Simulation summary

We ran r2SCAN on Y3CSb (space group Cmmm) and found that its ΔHf is -0.8 eV atom⁻¹.
When Ba7Pd5 (space group C2/m) is calculated with r2SCAN, the ΔHf is -0.5 eV atom⁻¹.
When La2PtGe (space group P21/m) is calculated with r2SCAN, the ΔHf is -1.1 eV atom⁻¹.
We ran r2SCAN on LiBa2AlO4 (space group P21/m) and found that its ΔHf is -2.9 eV atom⁻¹.
We ran r2SCAN on LiBaSF (space group P4/nmm) and found that its ΔHf is -2.8 eV atom⁻¹.
When SrPbU2O8 (space group R-3m) is calculated with r2SCAN, the ΔHf is -3.1 eV atom⁻¹.
We ran r2SCAN on CaPdZn3 (space group Cmcm) and found that its ΔHf is -0.4 eV atom⁻¹.
We ran r2SCAN on Y8Zn2Ga (space group C2/m) and found that its ΔHf is -0.2 eV atom⁻¹.
We ran r2SCAN on Sr2ScIr4Sn3 (space group P-4m2) and found that its ΔHf is -0.6 eV atom⁻¹.
When CdPd2PtO6 (space group Cmmm) is calculated with r2SCAN, the ΔHf is -0.8 eV atom⁻¹.
When LaPd4Al8 (space group I4/mmm) is calculated with r2SCAN, the ΔHf is -0.7 eV atom⁻¹.
When Sr3Pt2Si2 (space group Immm) is calculated with r2SCAN, the ΔHf is -0.8 eV atom⁻¹.